Computed values

## AlCuIrZr (space group F-43m, cubic)
DFT-r2SCAN results
volume: 15.5 Å³ per atom

## V2SnO6 (space group Cm)
DFT-r2SCAN results
volume: 11.2 Å³ per atom

## ZrTaW2C4 (space group P-1)
DFT-PBEsol results
volume: 11.0 Å³ per atom

## CaCuTe3Y (space group P2_1/m, monoclinic)
DFT-r2SCAN results
volume: 29.6 Å³ per atom